Calculated properties

Formula & Symmetry & Method & Electron occupation of the 2p subshell per carbon atom & Occupied C 2p band center relative to the valence band maximum [eV] & Electron occupation of the 1s subshell per hydrogen atom & Occupied H 1s band center relative to the valence band maximum [eV] & Electron occupation of the 2p subshell per oxygen atom & Occupied O 2p band center relative to the valence band maximum [eV] \\
\hline
C10H22N4O8 & P1 & r²SCAN+rVV10 & 2.5 & -4.94 & 0.6 & -5.90 & 4.8 & -2.99 \\